Calculated properties

r2SCAN+rVV10 run on phosphosilicate glass (PSG) with P:Si = 1:8 (Si32P4O74 model), one NH3 molecule, at one cell's bottleneck, in a ring of 8 Si, 1 P and 9 O atoms, centred 1.62 Å from the nearest atom of the undisturbed glass, closest contact N to Si 1.88 Å, at the transition state (remark: the glass is a bond-switching model; a lower path may be missing) finished: net molecular charge (Bader) = 0.05 e, r_max (longest bond in the molecule) = 1.034 Å, max. atomic displ. (host atoms) = 0.88 Å, glass strain energy = 2.65 eV
r2SCAN+rVV10 run on non-crystalline SiOCN with 11 atom % H (represented by Si40O40N18C10H14), one HCl molecule, at one cell's bottleneck, in a ring of 8 Si, 1 C, 2 N and 5 O atoms, centred 2.19 Å from the nearest atom of the undisturbed glass, closest contact H to H 2.09 Å, at the transition state (remark: the glass is a bond-switching model; for the intact gas, which may also react with the glass) finished: net molecular charge (Bader) = -0.01 e, bond distance within the molecule = 1.281 Å, max. atomic displ. (host atoms) = 0.33 Å, glass strain energy = 0.22 eV
r2SCAN+rVV10 run on hydrogen-free a-SiOC containing 9 at.% carbon (Si42C10O64 cell), one NO molecule, at one cell's bottleneck, in a ring of 6 Si, 1 C and 5 O atoms, centred 1.6 Å from the nearest atom of the undisturbed glass, closest contact O to O 2.27 Å, at the transition state (remark: the glass is a bond-switching model; the search can miss sites where the gas takes an electron or reacts) finished: net molecular charge (Bader) = -0.09 e, ratio of the molecule's spin magnetic moment to its gas-phase value = 0.91, bond distance within the molecule = 1.166 Å, max. atomic displ. (host atoms) = 0.77 Å, glass strain energy = 0.90 eV
r2SCAN+rVV10 run on amorphous HfAl2O5, one H2O molecule, at one cell's lowest site, centred 0.94 Å from the nearest atom of the undisturbed glass, closest contact H to O 1.38 Å, at rest (remark: a learned potential made the glass; bonds of the glass change; for the intact gas, which may also react with the glass; counted from a lower form of the glass) finished: net molecular charge (Bader) = -0.01 e, r_max (longest bond in the molecule) = 1.090 Å, max. atomic displ. (host atoms) = 1.87 Å, glass strain energy = 1.65 eV
r2SCAN+rVV10 run on Si36F8O68 model of FSG (SiOF) containing 7 atom % F, one HCl molecule, guest at the saddle point, in the migration bottleneck of one glass model, centred 2.53 Å from the nearest atom before gas insertion, tightest contact H to F 1.75 Å (remark: the glass is a bond-switching model) finished: net molecular charge (Bader) = 0.02 e, bond distance within the molecule = 1.284 Å, max. atomic displ. (host atoms) = 0.72 Å, glass strain energy = 0.29 eV
r2SCAN+rVV10 run on porous OSG low-k dielectric (SiCOH) with Si:CH3 = 3:2 (represented by Si27C18O45H54), one Cl2 molecule, guest at the saddle point, in the migration bottleneck of one glass model, centred 3.03 Å from the nearest atom before gas insertion, tightest contact Cl to H 2.64 Å (remark: the glass is a bond-switching model; for the intact gas, which may also react with the glass; a lower path may be missing) finished: net molecular charge (Bader) = -0.02 e, bond distance within the molecule = 1.989 Å, max. atomic displ. (host atoms) = 0.14 Å, glass strain energy = 0.01 eV
r2SCAN+rVV10 run on hydrogenated amorphous silicon carbonitride (a-SiCN:H, 39 at.% H, Si36N22C28H54 cell), one CH4 molecule, one cell's bottleneck site, center-to-nearest-atom distance 1.97 Å in the unperturbed glass, closest contact pair H/H at 1.70 Å, evaluated at the saddle point (remark: the glass is a bond-switching model) finished: net molecular charge (Bader) = 0.00 e, r_max (longest bond in the molecule) = 1.091 Å, max. atomic displ. (host atoms) = 0.46 Å, glass strain energy = 0.21 eV
r2SCAN+rVV10 run on Si4O5N2 glass, one HF molecule, at one cell's bottleneck, in a ring of 6 Si, 3 N and 3 O atoms, centred 2.16 Å from the nearest atom of the undisturbed glass, closest contact H to N 1.48 Å, at the transition state (remark: a learned potential made the glass; for the intact gas, which may also react with the glass) finished: net molecular charge (Bader) = -0.10 e, bond distance within the molecule = 0.992 Å, max. atomic displ. (host atoms) = 0.41 Å, glass strain energy = 0.44 eV
r2SCAN+rVV10 run on SiO2 glass, one CO molecule, at one cell's bottleneck, in a ring of 7 Si and 7 O atoms, centred 2.22 Å from the nearest atom of the undisturbed glass, closest contact O to O 2.55 Å, at the transition state (remark: a learned potential made the glass) finished: net molecular charge (Bader) = -0.02 e, bond distance within the molecule = 1.136 Å, max. atomic displ. (host atoms) = 0.30 Å, glass strain energy = 0.26 eV
r2SCAN+rVV10 run on a-C:H (36 at.% H, C96H54), one triplet O2 molecule, solute at rest in its lowest-energy site in one amorphous cell, centred 2.58 Å from the nearest atom of the solute-free host, minimum solute–host separation r(O–H) = 2.51 Å (remark: the glass is a bond-switching model; the search can miss sites where the gas takes an electron or reacts) finished: net molecular charge (Bader) = -0.12 e, ratio of the molecule's spin magnetic moment to its gas-phase value = 0.95, bond distance within the molecule = 1.238 Å, max. atomic displ. (host atoms) = 0.02 Å, glass strain energy = 0.00 eV
r2SCAN+rVV10 run on borophosphosilicate glass with three B and two P to 14 Si (modelled as Si28B6P4O75), one H2 molecule, at one cell's lowest site, centred 2.98 Å from the nearest atom of the undisturbed glass, closest contact H to O 2.73 Å, at rest (remark: the glass is a bond-switching model) finished: net molecular charge (Bader) = 0.00 e, bond distance within the molecule = 0.747 Å, max. atomic displ. (host atoms) = 0.02 Å, glass strain energy = 0.00 eV
r2SCAN+rVV10 run on non-crystalline SiBCN with 8 atom % H (represented by Si28B24N54C8H10), one HF molecule, solute at rest in its lowest-energy site in one amorphous cell, centred 2.08 Å from the nearest atom of the solute-free host, minimum solute–host separation r(H–N) = 1.63 Å (remark: the glass is a bond-switching model; for the intact gas, which may also react with the glass) finished: net molecular charge (Bader) = -0.09 e, bond distance within the molecule = 0.985 Å, max. atomic displ. (host atoms) = 0.26 Å, glass strain energy = 0.10 eV
r2SCAN+rVV10 run on a-BN with sp² hybridization, one Cl2 molecule, solute at rest in its lowest-energy site in one amorphous cell, centred 3.04 Å from the nearest atom of the solute-free host, minimum solute–host separation r(Cl–B) = 3.05 Å (remark: the glass is a bond-switching model; for the intact gas, which may also react with the glass) finished: net molecular charge (Bader) = -0.05 e, bond distance within the molecule = 1.995 Å, max. atomic displ. (host atoms) = 0.11 Å, glass strain energy = 0.07 eV
r2SCAN+rVV10 run on amorphous organosilicate dielectric (SiCOH) averaging 0.33 methyl groups per silicon atom (simulated as Si30C10O55H30), one HF molecule, solute at rest in its lowest-energy site in one amorphous cell, centred 2.27 Å from the nearest atom of the solute-free host, minimum solute–host separation r(H–O) = 1.67 Å (remark: the glass is a bond-switching model) finished: net molecular charge (Bader) = -0.04 e, bond distance within the molecule = 0.956 Å, max. atomic displ. (host atoms) = 0.23 Å, glass strain energy = 0.06 eV
r2SCAN+rVV10 run on a-SiC:H (42 at.% H, Si40C44H60), one HF molecule, solute at rest in its lowest-energy site in one amorphous cell, centred 2.38 Å from the nearest atom of the solute-free host, minimum solute–host separation r(H–C) = 1.79 Å (remark: the glass is a bond-switching model) finished: net molecular charge (Bader) = -0.09 e, bond distance within the molecule = 0.970 Å, max. atomic displ. (host atoms) = 0.07 Å, glass strain energy = 0.05 eV
r2SCAN+rVV10 run on a-Si:H with 10 at.% H (H12Si108 model), one NO molecule, guest at the saddle point, in the migration bottleneck of one glass model, centred 1.35 Å from the nearest atom before gas insertion, tightest contact O to H 2.09 Å (remark: a learned potential made the glass; the search can miss sites where the gas takes an electron or reacts; for the intact gas, which may also react with the glass; the gas reacts beyond the saddle) finished: net molecular charge (Bader) = -0.20 e, ratio of the molecule's spin magnetic moment to its gas-phase value = 0.92, bond distance within the molecule = 1.175 Å, max. atomic displ. (host atoms) = 0.85 Å, glass strain energy = 0.73 eV
r2SCAN+rVV10 run on Si2N2O glass, one N2 molecule, solute at rest in its lowest-energy site in one amorphous cell, centred 3.21 Å from the nearest atom of the solute-free host, minimum solute–host separation r(N–O) = 3.08 Å (remark: a learned potential made the glass; for the intact gas, which may also react with the glass) finished: net molecular charge (Bader) = -0.03 e, bond distance within the molecule = 1.113 Å, max. atomic displ. (host atoms) = 0.02 Å, glass strain energy = 0.00 eV
r2SCAN+rVV10 run on Si32C16O48H32 model of organosilicate glass (SiCOH) in which one bridge in four is CH2, one CO molecule, at one cell's bottleneck, in a ring of 8 Si, 2 C and 6 O atoms, centred 1.32 Å from the nearest atom of the undisturbed glass, closest contact O to H 2.35 Å, at the transition state (remark: the glass is a bond-switching model; the top is approximate, as no saddle converged) finished: net molecular charge (Bader) = -0.03 e, bond distance within the molecule = 1.141 Å, max. atomic displ. (host atoms) = 1.42 Å, glass strain energy = 0.40 eV
r2SCAN+rVV10 run on Si36O75H6 model of amorphous SiO2 with a 1:6 OH-to-Si ratio, one HF molecule, solute at rest in its lowest-energy site in one amorphous cell, centred 2.06 Å from the nearest atom of the solute-free host, minimum solute–host separation r(H–O) = 1.59 Å (remark: the glass is a bond-switching model) finished: net molecular charge (Bader) = -0.03 e, bond distance within the molecule = 0.970 Å, max. atomic displ. (host atoms) = 0.36 Å, glass strain energy = 0.15 eV
r2SCAN+rVV10 run on Al2SiO5 glass, one triplet O2 molecule, static structure, most stable location in one simulation box, center-to-nearest-atom distance in undisturbed glass: 2.39 Å, shortest O···O contact: 2.55 Å (remark: a learned potential made the glass; the search can miss sites where the gas takes an electron or reacts) finished: net molecular charge (Bader) = -0.09 e, ratio of the molecule's spin magnetic moment to its gas-phase value = 0.97, bond distance within the molecule = 1.226 Å, max. atomic displ. (host atoms) = 0.33 Å, glass strain energy = 0.17 eV